Simulation summary

germanium carbide, freestanding sheet, 2L, parallel, top-layer C over bottom-layer Ge; HSE; theoretical E_g 2.45 eV
MgCdS2 (I-42d); PET-OMAD-S (machine-learned potential); formation energy -1.03 eV/atom